{"compound": "WNbSe2Te2", "space_group": "P-6m2", "method": "rev-vdW-DF2", "D_calc [g/cc]": 8.130, "⟨dNN⟩ [Å]": 2.674, "unit-cell parameter a [Å]": 3.494, "c-axis lattice parameter [Å]": 13.33, "mean distance between the niobium site and the 6 closest atoms [Å]": 2.616}